Calculated properties

When the reaction Ru(CH2CHCHCH2)(PhEt)* → Ru(cyclo[C(CHCH3)CHCHCHCHCH])(CH2CHCHCH2)* + H* on Ru(0001) precovered with 7.5 H per nm² (1.59 nm² cell, PhEt: ethylbenzene) is calculated with harmonic transition-state theory on rev-vdW-DF2 (remark: this method missed its lab check on clean surfaces' barriers; may be too fast, as any rise to the separated fragments isn't counted), the log10 of the forward rate constant in s⁻¹ (200 °C) is 9.9, the log10 of the forward rate constant in s⁻¹ (300 °C) is 10.4, the log10 of the forward rate constant in s⁻¹ (400 °C) is 10.7 and the log10 of the reaction probability per collision from the gas (300 °C, if the layer doesn't block it) is 0.0.

We ran harmonic transition-state theory on r2SCAN+rVV10//rev-vdW-DF2 on the reaction Mo(N(CH3)2)* + O* → Mo(CH3NCH2)* + OH* on Mo(111) (remark: the same calculation in rev-vdW-DF2 missed its lab check on barriers) and found that its log10 of the forward rate constant in s⁻¹ (200 °C, per site at unit coverages) is 2.2, its log10 of the forward rate constant in s⁻¹ (300 °C, per site at unit coverages) is 4.1, its log10 of the forward rate constant in s⁻¹ (400 °C, per site at unit coverages) is 5.3 and its log10 of the backward rate constant in s⁻¹ (300 °C, per site at unit coverages) is 8.3.